Computed values

r²SCAN+rVV10//rev-vdW-DF2 gives CH2NH2(ads) → CH2NH(ads) + H(ads) on Si-terminated Mo3Si(110) (remark: not checked against measurements) an energy of reaction with all species adsorbed separately of 0.44 eV.

RPBE//rev-vdW-DF2 gives the reaction SiO* → O* + Si* on Si-terminated CoSi2(111) (remark: not checked against measurements) an energy of reaction with all species adsorbed separately of 0.60 eV.

HSE06-D3(BJ)//r²SCAN+rVV10 predicts that the etch step Br2(g) → Br (on 1 N) + Br (on 1 Si), with the surface's N-Si parted (Br2 breaking its Br-Br bond) on clean β-Si3N4(10-10) surface (in-plane cell area of 1.32 nm²) (remark: not checked against measurements) has an E_rxn (product minus isolated reactants) of -3.58 eV.

rev-vdW-DF2//r²SCAN+rVV10 predicts that the reaction Hf(NMe2)4 → Hf(NMe2)3* + NMe2* (Hf(NMe2)4 = tetrakis(dimethylamido)hafnium) at a full inhibitor layer of isopropanol (bound by iPrOH → C3H7O* + ½ H2; 4.0 per nm²) on bare W(110) (1.48 nm² cell) (remark: not checked against measurements) has an adsorbed-product state energy with respect to the isolated reactants of 1.70 eV.